According to r2SCAN on HSE06 geometries, Mg on Al's site next to Mg on Al's site in α-Al2O3 (space group R-3c) (charge +1, spin 3/2, about C1 symmetry, nucleus: O with 4 Al at 1.87 to 2.14 Å, 2.46 Å from the atom with the most spin) (remark: the ground state is unsure) has a nuclear quadrupole coupling constant of ¹⁷O of -1.73 MHz and a local spin population from Voronoi analysis of 0.226 electrons.